Calculated properties

Within HSE06, RbSc3Ta2W2O16 [#13] is found to have a magnetic moment per atom of 0.00 μB per atom.
Ca3N26 [#2] was studied in r2SCAN, where its magnetic moment per atom equals 0.00 μB per atom.